Relaxed structures from a DFT study of Cd on Ga's site next to Ge on Ga's site in GaN (P63mc)

They can include metastable forms and reference structures, such as a clean host or a free molecule. Learned potentials proposed many of the starting structures, and made any amorphous part.

A periodic cell (CdGa148GeN150, charge +1, net moment 1 μB), relaxed in DD-r2SCAN (18.4% exact exchange):
300
Lattice="15.8551 0 0 -7.9275 13.7309 0 0 0 15.4707" pbc="T T T"
Ga 0.002 1.785 0.036
Ga 3.171 1.831 0.003
Ga 6.338 1.83 -0.001
Ga 9.49 1.837 0.004
Cd -1.63 4.625 0.019
Ga 1.648 4.615 0.025
Ga 4.769 4.584 0.003
Ga 7.909 4.582 0.002
Ga 11.052 4.564 0.003
Ga 3.179 7.334 0
Ga 6.346 7.325 -0.001
Ga -4.765 10.08 0.001
Ga 1.594 10.084 0.001
Ga 4.76 10.059 0.001
Ga 7.927 10.065 -0.001
Ga -6.343 12.803 0.007
Ga -3.174 12.817 0
Ga -0.006 12.814 0.001
Ga 3.167 12.781 0.012
Ga 6.329 12.787 0.01
N 3.166 1.831 1.944
N 6.34 1.831 1.942
N 9.512 1.829 1.942
N 12.675 1.822 1.874
N 4.758 4.577 1.945
N 7.926 4.576 1.944
N 11.1 4.568 1.943
N -3.164 7.32 1.942
N 0.003 7.327 1.944
N 3.172 7.323 1.944
N 6.344 7.323 1.943
N 9.518 7.319 1.941
N -4.758 10.07 1.944
N -1.586 10.07 1.941
N 1.589 10.072 1.945
N 4.759 10.068 1.943
N 7.927 10.069 1.942
N -6.345 12.814 1.946
N -3.174 12.816 1.943
N -0.001 12.815 1.944
N 3.171 12.81 1.947
N 6.338 12.815 1.945
N -0.004 1.827 1.955
N 1.589 4.577 1.954
N -1.573 4.562 2.152
Ga 1.593 0.908 2.591
Ga 4.756 0.914 2.579
Ga 7.919 0.912 2.581
Ga 11.075 0.899 2.582
Ga 14.276 0.904 2.588
Ga 0.021 3.656 2.634
Ga 3.178 3.661 2.588
Ga 6.341 3.661 2.582
Ga 9.506 3.663 2.584
Ga 12.675 3.667 2.615
Ga -1.577 6.422 2.616
Ga 1.585 6.415 2.588
Ga 4.758 6.409 2.58
Ga 7.929 6.408 2.579
Ga 11.105 6.408 2.578
Ga -3.17 9.154 2.578
Ga 0 9.158 2.58
Ga 3.171 9.153 2.581
Ga 6.344 9.151 2.58
Ga 9.514 9.151 2.577
Ga -4.755 11.897 2.582
Ga -1.589 11.899 2.578
Ga 1.578 11.896 2.585
Ga 4.755 11.89 2.587
Ga 7.93 11.893 2.583
N 1.584 0.911 4.528
N 4.755 0.915 4.522
N 7.927 0.915 4.521
N 11.101 0.914 4.514
N 14.261 0.918 4.519
N 12.669 3.643 4.547
N 3.175 3.661 4.528
N 6.342 3.66 4.523
N 9.51 3.66 4.523
N 1.586 6.407 4.53
N 4.758 6.407 4.522
N 7.928 6.407 4.521
N 11.101 6.404 4.523
N -3.173 9.155 4.521
N 0.001 9.157 4.523
N 3.172 9.155 4.523
N 6.342 9.153 4.522
N 9.512 9.153 4.52
N -4.758 11.9 4.523
N -1.587 11.901 4.521
N 1.584 11.902 4.524
N 4.756 11.898 4.525
N 7.926 11.9 4.523
N 0.02 3.649 4.566
N -1.584 6.421 4.556
Ga 0.003 1.823 5.175
Ga 3.172 1.83 5.161
Ga 6.34 1.83 5.158
Ga 9.509 1.831 5.157
Ga 12.678 1.823 5.178
Ga -1.584 4.575 5.151
Ga 1.596 4.579 5.176
Ga 4.76 4.578 5.159
Ga 7.925 4.578 5.158
Ga 11.09 4.577 5.167
Ga -3.175 7.328 5.167
Ga 0.004 7.33 5.17
Ga 3.174 7.324 5.157
Ga 6.343 7.322 5.157
Ga 9.513 7.322 5.155
Ga -4.758 10.068 5.156
Ga -1.587 10.07 5.155
Ga 1.586 10.069 5.158
Ga 4.757 10.065 5.16
Ga 7.928 10.066 5.158
Ga -6.341 12.811 5.161
Ga -3.172 12.815 5.157
Ga -0.003 12.815 5.158
Ga 3.169 12.811 5.158
Ga 6.34 12.811 5.159
N -0.002 1.825 7.114
N 3.17 1.83 7.103
N 6.341 1.83 7.102
N 9.512 1.829 7.099
N 12.681 1.825 7.114
N -1.588 4.575 7.102
N 1.589 4.578 7.116
N 4.757 4.577 7.102
N 7.926 4.576 7.101
N 11.095 4.576 7.108
N -3.175 7.325 7.109
N 0.002 7.326 7.11
N 3.174 7.325 7.1
N 6.343 7.323 7.1
N 9.511 7.323 7.098
N -4.759 10.07 7.099
N -1.587 10.071 7.098
N 1.587 10.071 7.1
N 4.757 10.069 7.102
N 7.927 10.069 7.101
N -6.344 12.814 7.103
N -3.173 12.816 7.101
N -0.001 12.816 7.101
N 3.17 12.815 7.1
N 6.341 12.813 7.1
Ga 1.588 0.912 7.737
Ga 4.756 0.914 7.735
Ga 7.925 0.914 7.735
Ga 11.091 0.911 7.736
Ga 14.269 0.908 7.737
Ga -0.002 3.662 7.735
Ga 3.175 3.66 7.736
Ga 6.341 3.661 7.735
Ga 9.509 3.66 7.735
Ga 12.683 3.663 7.734
Ga -1.586 6.408 7.732
Ga 1.59 6.412 7.734
Ga 4.758 6.409 7.734
Ga 7.927 6.408 7.734
Ga 11.094 6.41 7.733
Ga -3.172 9.158 7.732
Ga -0.001 9.159 7.733
Ga 3.171 9.154 7.734
Ga 6.342 9.153 7.735
Ga 9.513 9.153 7.733
Ga -4.757 11.899 7.734
Ga -1.587 11.9 7.734
Ga 1.583 11.899 7.733
Ga 4.755 11.898 7.735
Ga 7.927 11.897 7.735
N 1.586 0.914 9.682
N 4.755 0.916 9.681
N 7.925 0.916 9.681
N 11.091 0.911 9.68
N 14.268 0.908 9.68
N -0.003 3.662 9.688
N 3.174 3.66 9.68
N 6.341 3.661 9.679
N 9.508 3.658 9.68
N 12.681 3.661 9.683
N -1.586 6.409 9.681
N 1.591 6.412 9.674
N 4.757 6.408 9.679
N 7.927 6.408 9.679
N 11.093 6.408 9.675
N -3.173 9.161 9.674
N -0.001 9.162 9.674
N 3.171 9.155 9.678
N 6.342 9.154 9.68
N 9.512 9.154 9.678
N -4.758 11.901 9.678
N -1.588 11.902 9.678
N 1.584 11.901 9.678
N 4.755 11.9 9.682
N 7.925 11.899 9.682
Ga -0.001 1.824 10.296
Ga 3.172 1.831 10.312
Ga 6.339 1.831 10.311
Ga 9.508 1.83 10.312
Ga 12.679 1.824 10.289
Ga -1.591 4.582 10.31
Ga 1.593 4.584 10.294
Ga 4.758 4.579 10.31
Ga 7.924 4.578 10.31
Ga 11.09 4.58 10.302
Ga -3.179 7.33 10.296
Ga 0.006 7.331 10.296
Ga 3.174 7.326 10.311
Ga 6.342 7.323 10.311
Ga 9.51 7.324 10.312
Ga -4.758 10.071 10.309
Ga -1.587 10.071 10.31
Ga 1.585 10.07 10.309
Ga 4.756 10.067 10.31
Ga 7.927 10.067 10.311
Ga -6.342 12.812 10.31
Ga -3.173 12.815 10.311
Ga -0.003 12.815 10.31
Ga 3.168 12.811 10.31
Ga 6.341 12.81 10.312
N 12.678 1.812 12.234
N 1.595 4.586 12.241
N 11.087 4.578 12.249
N -3.187 7.335 12.234
N 0.016 7.337 12.232
N -0.009 1.819 12.251
N 3.165 1.833 12.261
N 6.339 1.831 12.258
N 9.514 1.828 12.266
N -1.598 4.58 12.281
N 4.757 4.579 12.256
N 7.923 4.577 12.255
N 3.175 7.326 12.257
N 6.343 7.323 12.257
N 9.512 7.323 12.259
N -4.762 10.074 12.254
N -1.587 10.071 12.256
N 1.59 10.074 12.254
N 4.758 10.069 12.256
N 7.927 10.07 12.258
N -6.346 12.816 12.257
N -3.174 12.818 12.257
N -0.002 12.816 12.256
N 3.17 12.814 12.262
N 6.34 12.816 12.267
Ga 0.012 3.663 12.815
Ga 1.585 0.911 12.882
Ga 4.754 0.915 12.889
Ga 7.921 0.912 12.888
Ga 11.095 0.908 12.868
Ga 14.258 0.914 12.862
Ga 12.654 3.638 12.85
Ga 3.174 3.665 12.883
Ga 6.339 3.662 12.887
Ga 9.502 3.664 12.887
Ga 1.586 6.418 12.882
Ga 4.758 6.41 12.89
Ga 7.927 6.408 12.889
Ga 11.1 6.41 12.883
Ga -1.584 6.455 12.855
Ga -3.175 9.161 12.886
Ga 0.003 9.162 12.887
Ga 3.171 9.156 12.888
Ga 6.343 9.152 12.888
Ga 9.513 9.154 12.888
Ga -4.758 11.901 12.887
Ga -1.589 11.901 12.888
Ga 1.58 11.899 12.887
Ga 4.753 11.892 12.887
Ga 7.929 11.897 12.888
N -1.567 6.612 14.748
N 1.575 0.907 14.834
N 4.75 0.917 14.835
N 7.93 0.913 14.834
N 0.209 3.547 14.751
N 12.519 3.488 14.781
N 3.187 3.66 14.832
N 6.336 3.659 14.833
N 9.479 3.655 14.833
N 1.588 6.419 14.834
N 4.759 6.411 14.836
N 7.93 6.407 14.835
N 11.113 6.39 14.834
N -3.186 9.186 14.831
N 0.019 9.198 14.831
N 3.174 9.16 14.834
N 6.344 9.154 14.834
N 9.512 9.154 14.835
N -4.763 11.909 14.833
N -1.589 11.909 14.834
N 1.587 11.914 14.833
N 4.754 11.895 14.836
N 7.918 11.91 14.837
N 11.126 0.902 14.856
N 14.2 0.944 14.857
Ge 12.642 1.801 15.465
Ga 9.518 7.32 15.467
Ga -3.174 7.359 15.465
Ga 0.015 7.374 15.467
Ga -1.585 10.078 15.465

A periodic cell (CdGa148GeN150), relaxed in DD-r2SCAN (18.4% exact exchange):
300
Lattice="15.8551 0 0 -7.9275 13.7309 0 0 0 15.4707" pbc="T T T"
Ga 0.033 1.832 0.002
Ga 9.497 1.841 0.003
Cd -1.572 4.598 0.006
Ga 4.769 4.579 0.001
Ga 7.912 4.581 0.002
Ga 11.061 4.566 0.003
Ga 6.343 7.324 -0.001
Ga -4.765 10.081 0.002
Ga 1.593 10.08 0.001
Ga 4.759 10.059 0.001
Ga 7.925 10.068 -0.001
Ga -6.338 12.804 0.005
Ga -0.003 12.813 0.001
Ga 3.171 12.784 0.011
Ga 6.334 12.801 0.006
N 0 1.829 1.945
N 3.169 1.83 1.941
N 6.342 1.831 1.943
N 9.512 1.831 1.943
N 12.676 1.826 1.872
N 1.588 4.575 1.945
N 4.76 4.578 1.946
N 7.924 4.578 1.947
N 11.093 4.572 1.946
N -3.172 7.328 1.946
N 0 7.328 1.944
N 3.171 7.323 1.944
N 6.342 7.324 1.944
N 9.514 7.322 1.943
N -4.761 10.072 1.947
N -1.586 10.071 1.942
N 1.589 10.073 1.946
N 4.757 10.069 1.945
N 7.925 10.07 1.943
N -6.344 12.812 1.948
N -3.173 12.816 1.944
N 0 12.816 1.945
N 3.172 12.811 1.948
N 6.338 12.817 1.944
N -1.587 4.576 2.172
Ga 1.588 0.913 2.579
Ga 4.754 0.916 2.575
Ga 7.921 0.913 2.579
Ga 11.081 0.904 2.578
Ga 14.284 0.913 2.574
Ga 0.01 3.663 2.614
Ga 3.171 3.663 2.577
Ga 6.34 3.662 2.581
Ga 9.507 3.665 2.584
Ga 12.676 3.678 2.61
Ga -1.585 6.42 2.611
Ga 1.58 6.406 2.574
Ga 4.755 6.408 2.577
Ga 7.927 6.409 2.578
Ga 11.104 6.41 2.577
Ga -3.173 9.156 2.578
Ga 0 9.154 2.576
Ga 3.17 9.151 2.578
Ga 6.342 9.152 2.58
Ga 9.513 9.153 2.577
Ga -4.756 11.9 2.581
Ga -1.588 11.898 2.577
Ga 1.58 11.896 2.584
Ga 4.757 11.893 2.585
Ga 7.93 11.897 2.58
N 1.585 0.912 4.523
N 4.756 0.915 4.521
N 7.928 0.915 4.522
N 11.101 0.914 4.513
N 14.261 0.919 4.513
N 12.662 3.642 4.549
N 3.175 3.661 4.523
N 6.342 3.66 4.524
N 9.508 3.661 4.525
N 1.585 6.408 4.524
N 4.757 6.408 4.522
N 7.927 6.408 4.523
N 11.099 6.406 4.525
N -3.174 9.158 4.524
N 0.002 9.159 4.523
N 3.171 9.155 4.522
N 6.341 9.154 4.523
N 9.511 9.154 4.522
N -4.757 11.901 4.525
N -1.586 11.902 4.522
N 1.585 11.902 4.525
N 4.756 11.899 4.524
N 7.925 11.9 4.523
N 0.018 3.65 4.559
N -1.587 6.429 4.559
Ga -1.585 4.577 5.137
Ga 0.003 1.827 5.166
Ga 3.171 1.831 5.155
Ga 6.34 1.83 5.157
Ga 9.511 1.831 5.156
Ga 12.679 1.825 5.174
Ga 1.593 4.578 5.167
Ga 4.757 4.577 5.155
Ga 7.924 4.578 5.158
Ga 11.09 4.577 5.167
Ga -3.175 7.33 5.168
Ga 0.003 7.329 5.166
Ga 3.17 7.322 5.154
Ga 6.341 7.323 5.157
Ga 9.513 7.323 5.155
Ga -4.758 10.07 5.156
Ga -1.586 10.07 5.155
Ga 1.585 10.069 5.157
Ga 4.756 10.066 5.159
Ga 7.927 10.068 5.157
Ga -6.342 12.814 5.157
Ga -3.171 12.816 5.156
Ga -0.003 12.815 5.158
Ga 3.17 12.813 5.157
Ga 6.341 12.815 5.155
N -0.002 1.825 7.108
N 3.171 1.83 7.099
N 6.342 1.83 7.101
N 9.512 1.829 7.099
N 12.682 1.825 7.112
N -1.588 4.576 7.094
N 1.589 4.578 7.109
N 4.758 4.577 7.1
N 7.927 4.577 7.102
N 11.094 4.577 7.109
N -3.176 7.326 7.11
N 0.003 7.327 7.109
N 3.174 7.325 7.098
N 6.342 7.324 7.101
N 9.51 7.324 7.099
N -4.759 10.071 7.1
N -1.586 10.072 7.099
N 1.587 10.071 7.1
N 4.757 10.07 7.102
N 7.926 10.07 7.101
N -6.343 12.814 7.101
N -3.172 12.816 7.101
N -0.001 12.816 7.102
N 3.171 12.815 7.1
N 6.341 12.814 7.097
Ga 1.587 0.914 7.734
Ga 4.755 0.915 7.735
Ga 7.926 0.915 7.736
Ga 11.094 0.913 7.737
Ga 14.27 0.91 7.736
Ga -0.003 3.663 7.731
Ga 3.174 3.66 7.734
Ga 6.341 3.662 7.735
Ga 9.51 3.66 7.737
Ga 12.686 3.665 7.733
Ga -1.586 6.406 7.73
Ga 1.589 6.41 7.733
Ga 4.756 6.408 7.734
Ga 7.927 6.408 7.735
Ga 11.094 6.41 7.735
Ga -3.172 9.158 7.734
Ga -0.001 9.157 7.734
Ga 3.17 9.153 7.734
Ga 6.342 9.153 7.735
Ga 9.512 9.154 7.734
Ga -4.757 11.9 7.734
Ga -1.587 11.9 7.735
Ga 1.584 11.899 7.734
Ga 4.756 11.899 7.735
Ga 7.927 11.899 7.734
N 1.588 0.913 9.677
N 4.756 0.915 9.68
N 7.927 0.916 9.682
N 11.092 0.912 9.68
N 14.269 0.909 9.676
N -0.002 3.661 9.679
N 3.176 3.659 9.675
N 6.342 3.661 9.679
N 9.51 3.658 9.681
N 12.684 3.662 9.68
N -1.586 6.407 9.677
N 1.591 6.411 9.671
N 4.757 6.408 9.678
N 7.927 6.408 9.679
N 11.093 6.408 9.675
N -3.172 9.16 9.675
N -0.001 9.16 9.675
N 3.171 9.154 9.678
N 6.342 9.154 9.68
N 9.512 9.154 9.679
N -4.757 11.901 9.678
N -1.586 11.901 9.679
N 1.585 11.901 9.679
N 4.756 11.9 9.681
N 7.926 11.9 9.68
Ga 0.001 1.827 10.302
Ga 3.171 1.831 10.314
Ga 6.34 1.831 10.313
Ga 9.51 1.831 10.315
Ga 12.683 1.827 10.293
Ga -1.585 4.579 10.323
Ga 1.591 4.581 10.301
Ga 4.757 4.577 10.312
Ga 7.925 4.578 10.312
Ga 11.095 4.58 10.306
Ga -3.175 7.327 10.301
Ga 0.005 7.327 10.3
Ga 3.172 7.323 10.313
Ga 6.341 7.322 10.313
Ga 9.512 7.324 10.315
Ga -4.757 10.07 10.312
Ga -1.587 10.069 10.314
Ga 1.585 10.068 10.312
Ga 4.756 10.067 10.312
Ga 7.928 10.068 10.313
Ga -6.341 12.815 10.312
Ga -3.172 12.815 10.313
Ga -0.002 12.814 10.312
Ga 3.169 12.813 10.312
Ga 6.342 12.813 10.314
N -0.005 1.812 12.242
N 12.681 1.814 12.234
N 1.6 4.585 12.234
N 11.09 4.579 12.249
N -3.186 7.334 12.234
N 0.015 7.334 12.233
N 3.168 1.831 12.259
N 6.342 1.83 12.259
N 9.516 1.828 12.268
N -1.589 4.576 12.277
N 4.76 4.578 12.255
N 7.926 4.577 12.256
N 3.175 7.325 12.257
N 6.343 7.323 12.257
N 9.511 7.323 12.26
N -4.761 10.072 12.254
N -1.586 10.07 12.258
N 1.589 10.073 12.255
N 4.757 10.069 12.257
N 7.926 10.07 12.259
N -6.343 12.812 12.255
N -3.172 12.816 12.257
N -0.001 12.815 12.258
N 3.171 12.814 12.263
N 6.34 12.815 12.266
Ga 1.584 0.911 12.892
Ga 4.754 0.915 12.891
Ga 7.924 0.913 12.89
Ga 11.101 0.912 12.872
Ga 14.265 0.919 12.866
Ga 12.667 3.644 12.862
Ga 0.027 3.652 12.875
Ga 3.173 3.665 12.892
Ga 6.341 3.663 12.891
Ga 9.508 3.666 12.892
Ga -1.585 6.442 12.873
Ga 1.583 6.408 12.887
Ga 4.756 6.407 12.891
Ga 7.927 6.408 12.891
Ga 11.103 6.41 12.886
Ga -3.175 9.156 12.892
Ga 0.002 9.155 12.892
Ga 3.17 9.152 12.891
Ga 6.342 9.152 12.89
Ga 9.514 9.154 12.891
Ga -4.757 11.899 12.891
Ga -1.588 11.898 12.892
Ga 1.582 11.898 12.889
Ga 4.756 11.894 12.89
Ga 7.93 11.899 12.889
N 1.59 0.881 14.836
N 4.759 0.913 14.836
N 7.935 0.912 14.836
N 12.502 3.494 14.783
N 0.182 3.558 14.758
N 3.211 3.66 14.834
N 6.345 3.659 14.835
N 9.478 3.659 14.836
N 1.587 6.41 14.833
N 4.761 6.41 14.837
N 7.927 6.409 14.837
N 11.106 6.395 14.836
N -1.588 6.627 14.757
N -3.193 9.193 14.834
N 0.02 9.196 14.833
N 3.174 9.157 14.836
N 6.343 9.154 14.835
N 9.509 9.155 14.837
N -4.759 11.903 14.835
N -1.586 11.907 14.836
N 1.59 11.913 14.835
N 4.757 11.895 14.837
N 7.918 11.908 14.837
N 11.13 0.903 14.858
N 14.205 0.945 14.855
Ga 3.169 1.831 15.463
Ga 6.34 1.831 15.468
Ge 12.652 1.813 15.458
Ga 1.615 4.568 15.462
Ga 3.169 7.321 15.468
Ga 9.517 7.32 15.468
Ga -3.172 7.359 15.465
Ga 0.004 7.357 15.461
Ga -1.587 10.072 15.464
Ga -3.173 12.815 15.469

A periodic cell (CdGa148GeN150), relaxed in r2SCAN:
300
Lattice="15.919 0 0 -7.9595 13.7863 0 0 0 15.5531" pbc="T T T"
Ga 0.034 1.84 0.003
Ga 9.534 1.849 0.004
Cd -1.578 4.618 0.008
Ga 4.788 4.597 0.002
Ga 7.944 4.6 0.003
Ga 11.105 4.585 0.004
Ga 6.368 7.354 0
Ga -4.784 10.122 0.003
Ga 1.6 10.121 0.002
Ga 4.778 10.099 0.002
Ga 7.957 10.108 0
Ga 3.184 12.835 0.012
Ga -6.363 12.856 0.005
Ga -3.186 12.867 -0.001
Ga -0.003 12.865 0.002
Ga 6.36 12.852 0.007
N 12.727 1.834 1.884
N 0 1.837 1.954
N 3.182 1.838 1.95
N 6.367 1.838 1.952
N 9.55 1.838 1.952
N 1.594 4.593 1.954
N 4.779 4.596 1.956
N 7.956 4.596 1.956
N 11.138 4.591 1.956
N -3.185 7.357 1.956
N -0.001 7.357 1.954
N 3.183 7.352 1.953
N 6.368 7.353 1.954
N 9.552 7.351 1.953
N -4.78 10.113 1.957
N -1.593 10.111 1.952
N 1.595 10.113 1.955
N 4.776 10.109 1.954
N 7.957 10.11 1.953
N -6.369 12.864 1.958
N -3.186 12.867 1.953
N 0 12.867 1.954
N 3.184 12.862 1.958
N 6.364 12.868 1.954
N -1.593 4.595 2.184
Ga 1.595 0.917 2.594
Ga 4.773 0.919 2.59
Ga 7.953 0.917 2.594
Ga 11.125 0.907 2.593
Ga 14.342 0.916 2.588
Ga 0.01 3.678 2.629
Ga 3.184 3.678 2.591
Ga 6.365 3.677 2.596
Ga 9.545 3.68 2.599
Ga 12.728 3.693 2.625
Ga -1.591 6.447 2.626
Ga 1.586 6.431 2.589
Ga 4.774 6.434 2.592
Ga 7.959 6.435 2.593
Ga 11.149 6.437 2.592
Ga -3.185 9.192 2.592
Ga 0 9.191 2.591
Ga 3.183 9.188 2.593
Ga 6.368 9.189 2.594
Ga 9.551 9.19 2.592
Ga -4.776 11.948 2.596
Ga -1.595 11.946 2.591
Ga 1.586 11.944 2.599
Ga 4.776 11.941 2.599
Ga 7.962 11.945 2.595
N 1.591 0.915 4.547
N 4.776 0.919 4.544
N 7.959 0.919 4.545
N 11.145 0.918 4.536
N 14.319 0.923 4.536
N 3.188 3.676 4.546
N 6.367 3.675 4.547
N 9.546 3.675 4.548
N 1.591 6.433 4.548
N 4.776 6.434 4.545
N 7.959 6.434 4.546
N 11.143 6.432 4.548
N -3.187 9.195 4.547
N 0.002 9.196 4.546
N 3.184 9.192 4.546
N 6.367 9.191 4.546
N 9.549 9.191 4.545
N -4.776 11.949 4.548
N -1.593 11.95 4.545
N 4.775 11.947 4.547
N 7.957 11.948 4.546
N 1.591 11.95 4.548
N 0.018 3.665 4.583
N 12.713 3.658 4.573
N -1.593 6.455 4.583
Ga 0.003 1.834 5.194
Ga 3.184 1.839 5.184
Ga 6.366 1.838 5.185
Ga 9.549 1.839 5.184
Ga 12.731 1.833 5.202
Ga -1.591 4.596 5.166
Ga 1.599 4.597 5.196
Ga 4.776 4.596 5.184
Ga 7.955 4.596 5.187
Ga 11.135 4.596 5.196
Ga -3.187 7.359 5.196
Ga 0.003 7.359 5.195
Ga 3.183 7.352 5.182
Ga 6.367 7.352 5.185
Ga 9.551 7.353 5.184
Ga -4.777 10.111 5.184
Ga -1.593 10.111 5.183
Ga 1.592 10.11 5.185
Ga 4.775 10.107 5.187
Ga 7.959 10.109 5.186
Ga -6.367 12.866 5.186
Ga -3.184 12.868 5.185
Ga -0.003 12.867 5.186
Ga 3.183 12.864 5.185
Ga 6.366 12.867 5.183
N -0.002 1.832 7.144
N 3.184 1.837 7.136
N 6.367 1.838 7.138
N 9.551 1.837 7.136
N 12.733 1.833 7.148
N -1.594 4.594 7.131
N 1.596 4.596 7.147
N 4.777 4.596 7.137
N 7.958 4.595 7.139
N 11.139 4.596 7.146
N -3.189 7.356 7.147
N 0.003 7.356 7.146
N 3.187 7.355 7.135
N 6.367 7.353 7.138
N 9.548 7.354 7.136
N -4.778 10.111 7.137
N -1.593 10.112 7.136
N 1.593 10.112 7.137
N 4.776 10.11 7.139
N 7.958 10.11 7.138
N -6.369 12.866 7.138
N -3.184 12.868 7.138
N -0.001 12.868 7.139
N 3.183 12.867 7.136
N 6.366 12.865 7.134
Ga 1.594 0.917 7.777
Ga 4.775 0.919 7.777
Ga 7.958 0.919 7.778
Ga 11.138 0.916 7.779
Ga 14.328 0.914 7.778
Ga -0.003 3.678 7.773
Ga 3.186 3.675 7.777
Ga 6.366 3.676 7.777
Ga 9.548 3.675 7.779
Ga 12.737 3.68 7.775
Ga -1.592 6.431 7.773
Ga 1.595 6.436 7.776
Ga 4.775 6.434 7.776
Ga 7.959 6.434 7.777
Ga 11.139 6.436 7.778
Ga -3.185 9.195 7.776
Ga -0.001 9.194 7.776
Ga 3.183 9.19 7.776
Ga 6.367 9.19 7.777
Ga 9.551 9.191 7.777
Ga -4.776 11.948 7.776
Ga -1.594 11.948 7.777
Ga 1.591 11.947 7.776
Ga 4.775 11.947 7.776
Ga 7.959 11.947 7.776
N 1.595 0.917 9.727
N 4.775 0.919 9.731
N 7.959 0.919 9.732
N 11.137 0.915 9.73
N 14.326 0.912 9.726
N -0.001 3.676 9.729
N 3.188 3.673 9.726
N 6.368 3.675 9.729
N 9.548 3.673 9.731
N 12.735 3.677 9.73
N -1.592 6.433 9.728
N 1.597 6.437 9.722
N 4.776 6.434 9.728
N 7.959 6.434 9.73
N 11.138 6.434 9.726
N -3.185 9.197 9.725
N -0.001 9.197 9.726
N 3.184 9.191 9.729
N 6.367 9.191 9.73
N 9.55 9.191 9.729
N -4.776 11.949 9.728
N -1.593 11.949 9.73
N 1.592 11.949 9.73
N 4.775 11.948 9.732
N 7.958 11.948 9.73
Ga 12.734 1.834 10.348
Ga 0.001 1.834 10.358
Ga 3.183 1.839 10.37
Ga 6.366 1.839 10.369
Ga 9.549 1.838 10.371
Ga -1.591 4.598 10.378
Ga 1.597 4.599 10.357
Ga 4.776 4.596 10.368
Ga 7.957 4.596 10.368
Ga 11.14 4.598 10.362
Ga -3.188 7.357 10.357
Ga 0.005 7.356 10.357
Ga 3.184 7.352 10.369
Ga 6.367 7.352 10.369
Ga 9.55 7.353 10.37
Ga -4.776 10.111 10.368
Ga -1.593 10.11 10.37
Ga 1.591 10.109 10.368
Ga 4.775 10.107 10.368
Ga 7.96 10.109 10.369
Ga -6.367 12.866 10.367
Ga -3.185 12.867 10.369
Ga -0.002 12.866 10.368
Ga 3.182 12.864 10.368
Ga 6.368 12.865 10.37
N -0.004 1.82 12.306
N 3.181 1.838 12.324
N 6.368 1.838 12.323
N 9.554 1.836 12.331
N 12.732 1.822 12.298
N -1.595 4.594 12.341
N 1.607 4.603 12.298
N 4.78 4.597 12.319
N 7.958 4.596 12.32
N 11.135 4.597 12.313
N -3.199 7.364 12.298
N 0.015 7.363 12.298
N 3.188 7.355 12.321
N 6.368 7.353 12.322
N 9.549 7.353 12.324
N -4.78 10.113 12.319
N -1.593 10.11 12.322
N 1.596 10.114 12.319
N 4.776 10.11 12.321
N 7.958 10.11 12.323
N -6.369 12.864 12.319
N -3.185 12.867 12.322
N -0.001 12.867 12.322
N 3.183 12.866 12.326
N 6.366 12.867 12.33
Ga 11.146 0.915 12.94
Ga 14.323 0.923 12.934
Ga 0.027 3.666 12.945
Ga 12.718 3.659 12.93
Ga -1.592 6.468 12.943
Ga 1.591 0.915 12.961
Ga 4.773 0.919 12.961
Ga 7.956 0.917 12.96
Ga 3.185 3.68 12.962
Ga 6.366 3.677 12.96
Ga 9.547 3.681 12.962
Ga 1.59 6.434 12.956
Ga 4.776 6.433 12.961
Ga 7.959 6.434 12.961
Ga 11.148 6.436 12.956
Ga -3.188 9.193 12.962
Ga 0.002 9.192 12.961
Ga 3.183 9.189 12.96
Ga 6.368 9.189 12.959
Ga 9.552 9.191 12.96
Ga -4.777 11.947 12.96
Ga -1.595 11.946 12.961
Ga 1.588 11.946 12.959
Ga 4.775 11.942 12.959
Ga 7.962 11.947 12.959
N 0.183 3.572 14.836
N -1.595 6.655 14.834
N 1.597 0.884 14.914
N 4.778 0.917 14.914
N 7.967 0.916 14.914
N 11.172 0.905 14.935
N 14.265 0.948 14.931
N 12.552 3.511 14.859
N 3.224 3.675 14.912
N 6.37 3.674 14.913
N 9.516 3.674 14.914
N 1.593 6.436 14.911
N 4.78 6.436 14.915
N 7.959 6.435 14.915
N 11.151 6.421 14.914
N -3.206 9.23 14.912
N 0.02 9.233 14.912
N 3.187 9.194 14.914
N 6.369 9.191 14.913
N 9.548 9.192 14.915
N 4.776 11.942 14.915
N -4.779 11.951 14.913
N -1.592 11.955 14.914
N 1.596 11.961 14.913
N 7.95 11.956 14.915
Ga 3.182 1.839 15.546
Ge 12.703 1.821 15.541
Ga 1.621 4.587 15.545
Ga -3.184 7.388 15.548
Ga 0.004 7.386 15.545
Ga -1.593 10.113 15.547
Ga 6.366 1.839 15.551
Ga 9.555 7.35 15.551
Ga 3.181 7.351 15.551
